At the r2SCAN meta-GGA level, Ti3Ir3Al2 (space group R3m) shows a calculated least direct gap of 0.54 eV and a calculated band gap with spin-orbit coupling of 0.00 eV.